Simulation summary

Formula  Symmetry  System  Method  Calculated E_gap [eV]
rhombohedral B₅AlN₄P₂  R3, #146  biaxially strained by +1% in the (0001) plane, cell otherwise fixed  TASK  3.13